Simulation summary

formula  symmetry  case  method  mean IS (vs. CaSnO3 or SnO2) [mm/s]
kagome SnFe  -  tin-119 Mössbauer spectra  DFT (r2SCAN)  1.90
Sn2La5N2  #123  tin-119 Mössbauer spectra  r2SCAN+rVV10  1.83
Sr2Pt4AgSn3  P-4m2  119Sn Mössbauer spectrum  DFT (r2SCAN)  1.69
Sn3AlCo2Y2  #8  tin-119 Mössbauer spectra  DFT (r2SCAN)  1.68